First-principles data

optB88-vdW//rev-vdW-DF2 run on the reaction Al(CH3)I* → Al(CH3)* + I* on Al-terminated γ-TiAl(110) (remark: this method puts whole depositions too far uphill) finished: reaction energy with each species adsorbed separately = 0.00 eV
HSE06 ΔSCF on r²SCAN+rVV10 geometries run on AlN(10-10) (clean surface), Al atom (bonded to 3 Cl, and to 2 N and Al of the surface) of intact adsorbed AlCl3, 1.08 nm⁻² coverage (remark: its lab check passed, but had no case like this; its calibration, in a metal, may not carry over; at best metastable, as a reacted form is lower) finished: Al 2p3/2 XPS binding energy referred to the vacuum level of the surface before adsorption and calibrated to a single measured peak = 80.20 eV